DFT results

* Pt$_4$AgTiCu$_4$ in Pmmm, No. 47: r2SCAN meta-GGA electronic density of states near the Fermi level (within about 0.2 eV) 0.481 states/eV per atom